Calculated properties

HSE gives orthorhombic yttrium manganese nickel germanide (YMnNiGe₂) (F222) (remark: doubtful) a largest normal-mode wavenumber at the simulation cell's Brillouin-zone center of 293.1 cm^-1. r²SCAN predicts that tetragonal beryllium fluoride (BeF₂) (I4̄2d) has a largest normal-mode wavenumber at the simulation cell's Brillouin-zone center of 817.1 cm^-1. PET-OMat-S (machine-learned potential) predicts that orthorhombic niobium tantalum titanium silicide (Nb₂TaTiSi₂) (Immm) has a largest normal-mode wavenumber at the simulation cell's Brillouin-zone center of 402.0 cm^-1. PET-MAD-S 1.6 (machine-learned potential) predicts that tetragonal ordered Zr₀.₅Ti₀.₅AgIn (P4̄m2) has a largest normal-mode wavenumber at the simulation cell's Brillouin-zone center of 212.1 cm^-1 and a mixing energy relative to ZrAgIn and TiAgIn in the F4̄3m structure of 10.02 meV atom⁻¹. r²SCAN predicts that orthorhombic magnesium nickel oxide (MgNiO₂) (Pmmm) (uniaxial [001] strain of -4.5%) has a largest normal-mode wavenumber at the simulation cell's Brillouin-zone center of 648.9 cm^-1, a maximum local spin moment of 1.563 μB, a ΔE vs. the undeformed cell of 21.99 meV atom⁻¹ and a uniaxial stress σ (positive in tension) of -18.51 GPa. r²SCAN predicts that tetragonal Fr₂NbSeI₄Cl (I4mm) has a largest normal-mode wavenumber at the simulation cell's Brillouin-zone center of 343.3 cm^-1 and a mixing energy relative to Fr₂NbSeCl₅ and Fr₂NbSeI₅ in the I4mm structure of 15.07 meV atom⁻¹. r²SCAN predicts that triclinic RbHgBiBr₅Cl (P1) has a largest normal-mode wavenumber at the simulation cell's Brillouin-zone center of 215.9 cm^-1 and a mixing energy relative to RbHgBiBr₆ and RbHgBiCl₆ in the P312 structure of -1.435 meV atom⁻¹. SevenNet-l3i5+D3(BJ) (machine-learned potential) predicts that rhombohedral H₃OCl (R3m) has a largest normal-mode wavenumber at the simulation cell's Brillouin-zone center of 2865 cm^-1. r²SCAN predicts that trigonal SrAs₂O₆ (P3̄1m) has a largest normal-mode wavenumber at the simulation cell's Brillouin-zone center of 755.7 cm^-1. SevenNet-l3i5 (machine-learned potential) predicts that alpha-LiGaO2 (R-3m) has a largest normal-mode wavenumber at the simulation cell's Brillouin-zone center of 557.3 cm^-1. GGA-PBEsol predicts that double perovskite Ba₂ScSbO₆ has a largest normal-mode wavenumber at the simulation cell's Brillouin-zone center of 740.3 cm^-1. r2SCAN+D4 predicts that triclinic ordered Mg₀.₅Cd₀.₅Se₀.₅Te₀.₂₅S₀.₂₅ (P1) has a largest normal-mode wavenumber at the simulation cell's Brillouin-zone center of 329.0 cm^-1 and a mixing energy relative to MgCdSeTe and MgCdSeS in the Cc structure of 11.43 meV atom⁻¹. r²SCAN predicts that triclinic RbLi₂BiBrCl₅ (P1) has a largest normal-mode wavenumber at the simulation cell's Brillouin-zone center of 287.8 cm^-1 and a mixing energy relative to RbLi₂BiCl₆ and RbLi₂BiBr₆ in the R3̄ structure of -0.649 meV atom⁻¹. SevenNet-0 (machine-learned potential) gives trigonal potassium lead fluoride (K₂PbF₆) (P3̄m1) a largest normal-mode wavenumber at the simulation cell's Brillouin-zone center of 472.7 cm^-1. EAM (force field) predicts that orthorhombic intermetallic CuPt₄ (Fmmm) has a largest normal-mode wavenumber at the simulation cell's Brillouin-zone center of 215.8 cm^-1. HSE predicts that CsLiSnBr2Cl4 (C2) has a largest normal-mode wavenumber at the simulation cell's Brillouin-zone center of 307.2 cm^-1 and a mixing energy relative to CsLiSnCl₆ and CsLiSnBr₆ in the P312 structure of -0.954 meV atom⁻¹. MACE-MPA-0 (machine-learned potential) gives GdSiO (C2/m) (+2% uniaxial strain along [11-20], other dimensions held) a largest normal-mode wavenumber at the simulation cell's Brillouin-zone center of 459.6 cm^-1, a ΔE vs. the undeformed cell of 4.248 meV atom⁻¹ and a uniaxial stress σ (positive in tension) of 3.739 GPa. GGA-PBEsol predicts that monoclinic InAlBP₃ (Cm) has a largest normal-mode wavenumber at the simulation cell's Brillouin-zone center of 694.0 cm^-1. rVV10 gives monoclinic hafnium vanadium iodide (HfVI₆) (C2/m) (-0.75% equibiaxial strain in (0001)) a largest normal-mode wavenumber at the simulation cell's Brillouin-zone center of 204.1 cm^-1, a maximum local spin moment of 2.494 μB, a ΔE vs. the undeformed cell of 0.460 meV atom⁻¹ and a mean in-plane stress (negative in compression) of -0.272 GPa. HSE gives cubic gold lead bismuth antimonide (Au₄Pb₄BiSb₃) (P4̄3m) a largest normal-mode wavenumber at the simulation cell's Brillouin-zone center of 110.2 cm^-1 and a mixing energy relative to AuPbSb and AuPbBi in the F4̄3m structure of -0.234 meV atom⁻¹. r2SCAN+D3(BJ) predicts that triclinic ordered NI₀.₂₅Br₀.₇₅Cl (P1̄) has a largest normal-mode wavenumber at the simulation cell's Brillouin-zone center of 2405 cm^-1 and a mixing energy relative to NBrCl and NICl in the P1̄ structure of 1.911 meV atom⁻¹. MACE-MPA-0 (machine-learned potential) gives tetragonal intermetallic Co₂PdPt (P4/mmm) a largest normal-mode wavenumber at the simulation cell's Brillouin-zone center of 226.0 cm^-1. GGA-PBEsol gives monoclinic ordered SnS₀.₇₅Se₀.₂₅ (C2/m) a largest normal-mode wavenumber at the simulation cell's Brillouin-zone center of 205.2 cm^-1. r2SCAN+D3(BJ)-ATM predicts that K3RbBeP2 (R3m) has a largest normal-mode wavenumber at the simulation cell's Brillouin-zone center of 877.5 cm^-1 and a mixing energy relative to Rb₄BeP₂ and K₄BeP₂ in the R3̄m structure of 6.219 meV atom⁻¹. PET-OMat-S (machine-learned potential) predicts that rhombohedral cadmium indium palladium silicide (CdInPd₃Si) (R3m) has a largest normal-mode wavenumber at the simulation cell's Brillouin-zone center of 371.3 cm^-1. PET-OMat-S (machine-learned potential) gives Na2NiPd2 (C2/m) a largest normal-mode wavenumber at the simulation cell's Brillouin-zone center of 271.0 cm^-1 and a mixing energy relative to Na₂Pd₃ and Na₂Ni₃ in the Immm structure of -16.18 meV atom⁻¹. GGA-PBEsol gives monoclinic Al₃InNP₂As (Pm) a largest normal-mode wavenumber at the simulation cell's Brillouin-zone center of 594.3 cm^-1 and a mixing energy relative to Al₄NP₂As and In₄NP₂As in the Pm structure of 22.68 meV atom⁻¹. PET-MAD-S 1.6 (machine-learned potential) gives tetragonal intermetallic LaTi₂Ir₃ (P4/mmm) a largest normal-mode wavenumber at the simulation cell's Brillouin-zone center of 308.4 cm^-1. r2SCAN+D3(BJ)-ATM predicts that tetragonal perovskite SrZrO₃ has a largest normal-mode wavenumber at the simulation cell's Brillouin-zone center of 813.5 cm^-1. PET-MAD-S 1.6 (machine-learned potential) predicts that hexagonal intermetallic Ti₆InBi (P6̄m2) has a largest normal-mode wavenumber at the simulation cell's Brillouin-zone center of 275.0 cm^-1. PET-MAD-S 1.6 (machine-learned potential) predicts that tetragonal ordered Hf₁.₅Zr₀.₅Pd (P4mm) has a largest normal-mode wavenumber at the simulation cell's Brillouin-zone center of 186.5 cm^-1. GGA-PBEsol gives cubic intermetallic LiNbOsSn (F4̄3m) a largest normal-mode wavenumber at the simulation cell's Brillouin-zone center of 417.2 cm^-1.